DFT results

| crystal | symmetry | system | method | remark | result |
|---|---|---|---|---|---|
| cubic perovskite VSrO₃ | - | magnetic ordering: ferromagnetic | RPBE | doubtful | net spin moment 0.08 μ_B/atom |
| indium aluminum arsenide (InAl₂As₃) | Cm | - | HSE06@PBE | - | calculated smallest direct gap 1.827 eV |